Calculated properties

MgCdAl2Ga2O8 (space group Imm2)
functional: PBEsol+D3(BJ)
remark: doubtful: it includes the strain energy of another functional's geometry
enthalpy of mixing ΔH_mix from the F-43m end members MgCdGa4O8 and MgCdAl4O8: 3.127 meV atom⁻¹

GaAl3CdMgO8 (space group R3m, #160)
functional: GGA-PBEsol
enthalpy of mixing ΔH_mix from the F-43m end members MgCdGa4O8 and MgCdAl4O8: 3.416 meV atom⁻¹